Calculated properties

Crystal; Symmetry; Theory; Effective mass of electrons [m_e]
Al2O3 (alumina); Cmc2_1; DFT-r2SCAN; 0.46
MgNb2O6 (magnesium niobate); C2/m; DFT-r2SCAN; 2.00
NaCrSnF6; P-31c; r2SCAN+U; 2.40
Ba5Ta2O9(O2); C2/c; DFT-r2SCAN; 1.60
NaLaMgTeO6; P21/m; DFT-r2SCAN; 0.55
ScY2Tl3Te6; C2/m; r2SCAN+rVV10; 0.81
ErCsP2O7; P2_1/c; DFT-r2SCAN; 0.51
CaSiF6·2H2O; P2_1/c; DFT-r2SCAN; 0.59
Na3Bi2CrSe6; C2/m; r2SCAN+rVV10; 1.30
VMg2LaN4; Pmn2_1; DFT-r2SCAN; 2.70
Sr8Sb4OF2; I4/mmm; r2SCAN+rVV10; 0.29
NaAlH4 (sodium alanate); Cmcm; DFT-r2SCAN; 0.92
NpK3S4; P2/c; r2SCAN+rVV10; 5.00
Al3YCaO7; P2_1; DFT-r2SCAN; 0.51
SnMgCaO4; Imma; DFT-r2SCAN; 0.37
ZnNa2Cl2F2; C2/m; DFT-r2SCAN; 0.46
K2SiO2(OH)2·5H2O; P2_1; r2SCAN+rVV10; 0.52
CdBiS2Br; C2/m; DFT-r2SCAN; 0.40
Cd4Ag3RbF12; Im-3; DFT-r2SCAN; 0.46
ScNa3Si2O7; Pnma; DFT-r2SCAN; 0.59
C2H18MnN2O12S2; P-1; r2SCAN+U+rVV10; 0.81
ScLiRbBr5; C2/c; r2SCAN+rVV10; 2.90
LaNpO2Cl2; P4mm; DFT-r2SCAN; 5.50
B2S3 (boron sulfide); P2_1/c; r2SCAN+rVV10; 0.97